First-principles data

Task: estimate the optB88-vdW result for CsNaMgSe2 [I-4m2, #119].
Answer: ΔE_f -1.3 eV atom⁻¹

Q: What does PET-MAD-S 1.6 (machine-learned potential) give for KGaTe2 [I-42d, #122]?
A: The ΔE_f is -0.8 eV atom⁻¹.

Q: What does DFT-PBEsol give for Ca3Zn2P4 [C2/m, #12]?
A: The ΔE_f is -0.9 eV atom⁻¹.

Q: What does SCAN+rVV10 give for GaNbO4 (gallium orthoniobate) [F-43m, #216]?
A: The ΔE_f is -2.5 eV atom⁻¹.

Task: estimate the DFT-r2SCAN result for Al4AsSb3 [I-42m].
Answer: ΔE_f -0.4 eV atom⁻¹

Task: estimate the DFT-PBEsol result for RbLi2SbBr6 [R-3, #148].
Answer: ΔE_f -1.4 eV atom⁻¹

Q: What does r²SCAN+D3(BJ)-ATM give for RaInO6I [P312, #149]?
A: The ΔE_f is -1.6 eV atom⁻¹.

Task: estimate the BEEF-vdW result for LaScPd2 [P4/mmm, #123].
Answer: ΔE_f -0.8 eV atom⁻¹